reaction cyclo[CH2CH2CH2CH2CH2CH]* → cyclo[CH2CH2CH2CH2CHCH]* + H* on Al-terminated γ-TiAl(110)
functional: harmonic transition-state theory on rev-vdW-DF2
remark: this method missed its lab check on barriers
log10 of the rate constant of the forward reaction in s⁻¹ at 200 °C: 3.6
log10 of the rate constant of the forward reaction in s⁻¹ at 300 °C: 5.3
log10 of the rate constant of the forward reaction in s⁻¹ at 400 °C: 6.5
log10 of the reverse reaction rate per site in s⁻¹ at unit coverages and 300 °C: 2.2

BCl<sub>3</sub>* → BCl<sub>2</sub>* + Cl* on W(110)
functional: harmonic transition-state theory on RPBE//rev-vdW-DF2
log10 of the rate constant of the forward reaction in s⁻¹ at 200 °C: 11.8
log10 of the rate constant of the forward reaction in s⁻¹ at 300 °C: 12.1
log10 of the rate constant of the forward reaction in s⁻¹ at 400 °C: 12.2
log10 of the reverse reaction rate per site in s⁻¹ at unit coverages and 300 °C: 4.8
log10 of the reaction probability per incident gas molecule at 300 °C: 0.0

BHI* → BH* + I* on Mo(321)
functional: harmonic transition-state theory on RPBE//rev-vdW-DF2
log10 of the rate constant of the forward reaction in s⁻¹ at 200 °C: 12.5
log10 of the rate constant of the forward reaction in s⁻¹ at 300 °C: 12.5
log10 of the rate constant of the forward reaction in s⁻¹ at 400 °C: 12.5
log10 of the reverse reaction rate per site in s⁻¹ at unit coverages and 300 °C: -2.4

CHC(O)CCO(ads) → CHC(C)O(ads) + CO(ads) on Ir(211)
functional: harmonic transition-state theory on RPBE//rev-vdW-DF2
log10 of the rate constant of the forward reaction in s⁻¹ at 200 °C: 9.0
log10 of the rate constant of the forward reaction in s⁻¹ at 300 °C: 9.8
log10 of the rate constant of the forward reaction in s⁻¹ at 400 °C: 10.3
log10 of the reverse reaction rate per site in s⁻¹ at unit coverages and 300 °C: -8.8

SiCl<sub>3</sub>N(CH<sub>3</sub>)<sub>2</sub>(ads) → SiCl<sub>2</sub>N(CH<sub>3</sub>)<sub>2</sub>(ads) + Cl(ads) on Si-terminated IrSi(011) (axes b < a < c)
functional: harmonic transition-state theory on rev-vdW-DF2
remark: this method missed its lab check on barriers
log10 of the rate constant of the forward reaction in s⁻¹ at 200 °C: 8.8
log10 of the rate constant of the forward reaction in s⁻¹ at 300 °C: 9.4
log10 of the rate constant of the forward reaction in s⁻¹ at 400 °C: 9.9
log10 of the reverse reaction rate per site in s⁻¹ at unit coverages and 300 °C: -7.1
log10 of the reaction probability per incident gas molecule at 300 °C: -0.6

CH<sub>3</sub>N(C)CHCN(CH<sub>2</sub>)CH<sub>3</sub>* → CH<sub>3</sub>N(C)CHCN(CH)CH<sub>3</sub>* + H* on Co(0001)
functional: harmonic transition-state theory on optB88-vdW//rev-vdW-DF2
remark: the same calculation in rev-vdW-DF2 missed its lab check on barriers
log10 of the rate constant of the forward reaction in s⁻¹ at 200 °C: 9.0
log10 of the rate constant of the forward reaction in s⁻¹ at 300 °C: 9.8
log10 of the rate constant of the forward reaction in s⁻¹ at 400 °C: 10.3
log10 of the reverse reaction rate per site in s⁻¹ at unit coverages and 300 °C: 7.2

reaction dmbd* → CH3C(CH)C(CH2)CH3* + H* on Ru(0001), dmbd: 2,3-dimethylbutadiene
functional: harmonic transition-state theory on r²SCAN+rVV10//rev-vdW-DF2
remark: the same calculation in rev-vdW-DF2 missed its lab check on barriers
log10 of the rate constant of the forward reaction in s⁻¹ at 200 °C: 11.8
log10 of the rate constant of the forward reaction in s⁻¹ at 300 °C: 12.1
log10 of the rate constant of the forward reaction in s⁻¹ at 400 °C: 12.3
log10 of the reverse reaction rate per site in s⁻¹ at unit coverages and 300 °C: 7.0
log10 of the reaction probability per incident gas molecule at 300 °C: 0.0

CHCHCCHCH(ads) → CHCHCCH(ads) + CH(ads) on Cu(111)
functional: harmonic transition-state theory on optB88-vdW//rev-vdW-DF2
remark: the same calculation in rev-vdW-DF2 missed its lab check on barriers
log10 of the rate constant of the forward reaction in s⁻¹ at 200 °C: -8.4
log10 of the rate constant of the forward reaction in s⁻¹ at 300 °C: -4.6
log10 of the rate constant of the forward reaction in s⁻¹ at 400 °C: -1.9
log10 of the reverse reaction rate per site in s⁻¹ at unit coverages and 300 °C: 7.8

reaction H2O* + O* → 2 OH* on Si-terminated C54-TiSi2(111)
functional: harmonic transition-state theory on rev-vdW-DF2
remark: this method missed its lab check on barriers
log10(k<sub>f</sub>/s⁻¹) at 200 °C, per site at unit coverages: 12.1
log10(k<sub>f</sub>/s⁻¹) at 300 °C, per site at unit coverages: 12.0
log10(k<sub>f</sub>/s⁻¹) at 400 °C, per site at unit coverages: 11.9
log10 of the reverse reaction rate per site in s⁻¹ at unit coverages and 300 °C: 10.6

the reaction TaCpN(CO)* → TaCpN* + CO* on N-terminated ε-TaN(10-11)
functional: harmonic transition-state theory on r²SCAN+rVV10//rev-vdW-DF2
remark: the same calculation in rev-vdW-DF2 missed its lab check on barriers
log10 of the rate constant of the forward reaction in s⁻¹ at 200 °C: 5.9
log10 of the rate constant of the forward reaction in s⁻¹ at 300 °C: 7.2
log10 of the rate constant of the forward reaction in s⁻¹ at 400 °C: 8.0
log10 of the reverse reaction rate per site in s⁻¹ at unit coverages and 300 °C: 7.8

the reaction SiFI* → SiF* + I* on Si-terminated Mo3Si(110)
functional: harmonic transition-state theory on optB88-vdW//rev-vdW-DF2
remark: the same calculation in rev-vdW-DF2 missed its lab check on barriers
log10 of the rate constant of the forward reaction in s⁻¹ at 200 °C: 10.7
log10 of the rate constant of the forward reaction in s⁻¹ at 300 °C: 11.1
log10 of the rate constant of the forward reaction in s⁻¹ at 400 °C: 11.3
log10 of the reverse reaction rate per site in s⁻¹ at unit coverages and 300 °C: 10.7

ring-opening step cyclo[CCHCHCHCH]* → CHCHCHCCH* on Hf/N-terminated HfN(100)
functional: harmonic transition-state theory on RPBE//rev-vdW-DF2
remark: the program warned about an electronic state
log10 of the rate constant of the forward reaction in s⁻¹ at 200 °C: -7.4
log10 of the rate constant of the forward reaction in s⁻¹ at 300 °C: -3.8
log10 of the rate constant of the forward reaction in s⁻¹ at 400 °C: -1.3
log10(k<sub>rev</sub>/s⁻¹) at 300 °C: 2.8

the reaction CH2CHCH2* → CH2CH* + CH2* on Si-terminated NiSi2(111)
functional: harmonic transition-state theory on rev-vdW-DF2
remark: this method missed its lab check on barriers
log10 of the rate constant of the forward reaction in s⁻¹ at 200 °C: -5.0
log10 of the rate constant of the forward reaction in s⁻¹ at 300 °C: -1.6
log10 of the rate constant of the forward reaction in s⁻¹ at 400 °C: 0.7
log10 of the reverse reaction rate per site in s⁻¹ at unit coverages and 300 °C: 3.0

surface reaction HF(ads) → F(ads) + H(ads) on Rh(211)
functional: harmonic transition-state theory on rev-vdW-DF2
remark: this method missed its lab check on barriers
log10 of the rate constant of the forward reaction in s⁻¹ at 200 °C: 9.8
log10 of the rate constant of the forward reaction in s⁻¹ at 300 °C: 10.3
log10 of the rate constant of the forward reaction in s⁻¹ at 400 °C: 10.6
log10 of the reverse reaction rate per site in s⁻¹ at unit coverages and 300 °C: 5.2
log10 of the reaction probability per incident gas molecule at 300 °C: -1.1

the reaction Al(CH3)Cl* → AlCl* + CH3* on Al-terminated θ-CuAl2(001)
functional: harmonic transition-state theory on RPBE//rev-vdW-DF2
log10 of the rate constant of the forward reaction in s⁻¹ at 200 °C: 6.3
log10 of the rate constant of the forward reaction in s⁻¹ at 300 °C: 7.5
log10 of the rate constant of the forward reaction in s⁻¹ at 400 °C: 8.3
log10 of the reverse reaction rate per site in s⁻¹ at unit coverages and 300 °C: 10.5

Al(N(CH<sub>3</sub>)<sub>2</sub>)* → Al* + N(CH<sub>3</sub>)<sub>2</sub>* on Al/Ir-terminated IrAl(110)
functional: harmonic transition-state theory on r²SCAN+rVV10//rev-vdW-DF2
remark: the same calculation in rev-vdW-DF2 missed its lab check on barriers
log10 of the rate constant of the forward reaction in s⁻¹ at 200 °C: -3.4
log10 of the rate constant of the forward reaction in s⁻¹ at 300 °C: -0.8
log10 of the rate constant of the forward reaction in s⁻¹ at 400 °C: 1.0
log10 of the reverse reaction rate per site in s⁻¹ at unit coverages and 300 °C: 8.8

reaction Ni(iPr-amd)* → Ni* + iPr-amd* on Ni/Si-terminated NiSi(111), iPr-amd: N,N'-diisopropylacetamidinate
functional: harmonic transition-state theory on optB88-vdW//rev-vdW-DF2
remark: the same calculation in rev-vdW-DF2 missed its lab check on barriers; DFT didn't follow the whole path
log10 of the rate constant of the forward reaction in s⁻¹ at 200 °C: 0.2
log10 of the rate constant of the forward reaction in s⁻¹ at 300 °C: 2.4
log10 of the rate constant of the forward reaction in s⁻¹ at 400 °C: 3.9
log10 of the reverse reaction rate per site in s⁻¹ at unit coverages and 300 °C: 2.4

Al(C<sub>2</sub>H<sub>5</sub>)(a) → Al(a) + C<sub>2</sub>H<sub>5</sub>(a) on the (110) face of NiAl exposing both Al and Ni
functional: harmonic transition-state theory on optB88-vdW//rev-vdW-DF2
remark: the same calculation in rev-vdW-DF2 missed its lab check on barriers
log10 of the rate constant of the forward reaction in s⁻¹ at 200 °C: -2.5
log10 of the rate constant of the forward reaction in s⁻¹ at 300 °C: 0.1
log10 of the rate constant of the forward reaction in s⁻¹ at 400 °C: 1.8
log10 of the reverse reaction rate per site in s⁻¹ at unit coverages and 300 °C: 10.4

reaction Rh(Cp)* + H* → Rh* + CpH* on Al/Rh-terminated RhAl(110)
functional: harmonic transition-state theory on rev-vdW-DF2
remark: this method missed its lab check on barriers; the saddle has no imaginary mode on a rigid slab; the saddle is only one stage's, and another may be higher; DFT didn't follow the whole path
log10(k<sub>f</sub>/s⁻¹) at 200 °C, per site at unit coverages: -7.6
log10(k<sub>f</sub>/s⁻¹) at 300 °C, per site at unit coverages: -4.0
log10(k<sub>f</sub>/s⁻¹) at 400 °C, per site at unit coverages: -1.4
log10 of the reverse reaction rate per site in s⁻¹ at unit coverages and 300 °C: 5.2

reaction Al(Me-amd)* → Al* + Me-amd* on Al-terminated RuAl(100), Me-amd: N,N'-dimethylacetamidinate
functional: harmonic transition-state theory on rev-vdW-DF2
remark: this method missed its lab check on barriers
log10 of the rate constant of the forward reaction in s⁻¹ at 200 °C: 11.3
log10 of the rate constant of the forward reaction in s⁻¹ at 300 °C: 11.8
log10 of the rate constant of the forward reaction in s⁻¹ at 400 °C: 12.1
log10 of the reverse reaction rate per site in s⁻¹ at unit coverages and 300 °C: 9.5

scission of surface-bound Co(CO)(NO) into surface-bound Co(NO) and CO on the Al/Co termination of CoAl(110)
functional: harmonic transition-state theory on optB88-vdW//rev-vdW-DF2
remark: the same calculation in rev-vdW-DF2 missed its lab check on barriers
log10 of the rate constant of the forward reaction in s⁻¹ at 200 °C: 11.1
log10 of the rate constant of the forward reaction in s⁻¹ at 300 °C: 11.7
log10 of the rate constant of the forward reaction in s⁻¹ at 400 °C: 12.1
log10 of the reverse reaction rate per site in s⁻¹ at unit coverages and 300 °C: 9.5

the reaction CH2C(CH2)CCH* → CH2C(CH)CCH* + H* on Ru/Si-terminated CsCl-type RuSi(110)
functional: harmonic transition-state theory on optB88-vdW//rev-vdW-DF2
remark: the same calculation in rev-vdW-DF2 missed its lab check on barriers
log10 of the rate constant of the forward reaction in s⁻¹ at 200 °C: 5.0
log10 of the rate constant of the forward reaction in s⁻¹ at 300 °C: 6.6
log10 of the rate constant of the forward reaction in s⁻¹ at 400 °C: 7.7
log10 of the reverse reaction rate per site in s⁻¹ at unit coverages and 300 °C: 8.9

SiHCl<sub>3</sub>(ads) → SiCl<sub>3</sub>(ads) + H(ads) on Si-terminated PtSi(011) (axes b < a < c)
functional: harmonic transition-state theory on optB88-vdW//rev-vdW-DF2
remark: the same calculation in rev-vdW-DF2 missed its lab check on barriers
log10 of the rate constant of the forward reaction in s⁻¹ at 200 °C: 8.7
log10 of the rate constant of the forward reaction in s⁻¹ at 300 °C: 9.2
log10 of the rate constant of the forward reaction in s⁻¹ at 400 °C: 9.7
log10 of the reverse reaction rate per site in s⁻¹ at unit coverages and 300 °C: -1.4
log10 of the reaction probability per incident gas molecule at 300 °C: -2.8

Langmuir–Hinshelwood step Al(C<sub>2</sub>H<sub>5</sub>)<sub>2</sub>* + Ti(N(CH<sub>3</sub>)<sub>2</sub>)2Cl<sub>2</sub>* → Al(C<sub>2</sub>H<sub>5</sub>)<sub>2</sub>Cl* + Ti(N(CH<sub>3</sub>)<sub>2</sub>)2Cl* on the Al-terminated Al<sub>3</sub>Ti(110) facet
functional: harmonic transition-state theory on r²SCAN+rVV10//rev-vdW-DF2
remark: the same calculation in rev-vdW-DF2 missed its lab check on barriers; may include the slab's own magnetism
log10(k<sub>f</sub>/s⁻¹) at 200 °C, per site at unit coverages: 6.0
log10(k<sub>f</sub>/s⁻¹) at 300 °C, per site at unit coverages: 7.1
log10(k<sub>f</sub>/s⁻¹) at 400 °C, per site at unit coverages: 7.9
log10 of the reverse reaction rate per site in s⁻¹ at unit coverages and 300 °C: 6.9